crystal	case	theory	remark	N<sub>s</sub>↑ − N<sub>s</sub>↓ in the atom's PAW sphere [electrons]	p-orbital spin population in the atom's PAW sphere [electrons]	spin-up minus spin-down d occupation in the atom's PAW sphere [electrons]
amorphous InGaZnO<sub>4</sub>	In atom (neighbours O at 2.08, 2.09, 2.10, 2.20 and 2.32 Å; nearest metal In at 3.10 Å; 2.28 Å from the defect) at an O vacancy (charge +1; the missing O was bonded to 1 In, 2 Ga and 1 Zn; nearest metals Ga at 1.8 Å, Zn at 2.1 Å, In at 2.3 Å, Ga at 2.3 Å and Ga at 3.4 Å)	r²SCAN	a learned potential made the glass; it may ionize in a larger cell; this form is never the stable one in HSE06	0.014	0.007	0.005